Computed values

[r2SCAN] monoclinic Al7ScN8 (space group Cm), substitutional palladium impurity at the aluminum site, ordered-alloy cell, site 2a, N coordination number 4, mean interatomic distance to these N atoms 1.91 Å: Bader charge of the Pd atom (defect charge +2) = 1.01 e, Bader charge of the Pd atom (defect charge -1) = 0.52 e, Bader charge of the Pd atom (defect charge -2) = 0.18 e, Bader charge of the Pd atom (defect charge -3) = -0.29 e
[r2SCAN] rutile germanium oxide (space group P4_2/mnm), substitutional palladium impurity at the germanium site: Bader charge of the Pd atom (defect charge 0) = 1.63 e, Bader charge of the Pd atom (defect charge -1) = 1.42 e